compound & system & theory & remark & binding energy (positive if bound) relative to 3 separate atoms of interstitial H 6.5 Å into the Si (Fermi level at the VBM of Si) [eV] & binding energy (positive if bound) relative to 3 separate atoms of interstitial H 6.5 Å into the Si (Fermi level at mid-gap of Si) [eV] \\
\hline
Si vacancy with added 3 H near the interface of HfO2/SiO2 on Si(001) & depth 3.0 Å in the Si, upper (001) face against SiO$_{2}$, interface 1 & r²SCAN & one site in one model; a nearby site is lower; a lower state of another sort isn't counted; not checked against measurements & 5.54 & 6.63 \\